First-principles data

r²SCAN on HSE06 geometries gives the La–H complex (La_{Zr}–H_{i}) in zircon (ZrSiO4) (charge +1, spin 1/2, about C1 symmetry, nucleus: Zr with 8 O at 2.06 to 2.30 Å, 2.22 Å from the atom with the most spin) (remark: this charge is never the stable one) a quadrupole coupling eQVzz/h of ⁹¹Zr of -21.6 MHz and a net spin on the atom (in its Voronoi cell) of -0.011 electrons.
PBEsol on HSE06 geometries predicts that the Ti–vacancy complex (Ti_{Zr}–V_{O}) in m-ZrO2 (charge -1, spin 1/2, on the O site with 3 Zr at a mean 2.09 Å, about C1 symmetry, nucleus: Zr with 6 O at 2.04 to 2.29 Å, 3.85 Å from the atom with the most spin) (remark: not checked against measurements; the sign means little, as η is near 1) has a quadrupole coupling eQVzz/h of ⁹¹Zr of 39.5 MHz.